{"compound": "ScMg2Rh4In", "space_group": "P4/mmm", "method": "r2SCAN", "electrons per atom (filled shells, Sc 3d)": 1.8, "band centre from the Fermi level (filled shells, Sc 3d) [eV]": -2.32, "electrons per atom (filled shells, Rh 4d)": 8.6, "band centre from the Fermi level (filled shells, Rh 4d) [eV]": -2.05, "electrons per atom (filled shells, In 5s)": 1.2, "band centre from the Fermi level (filled shells, In 5s) [eV]": -6.29}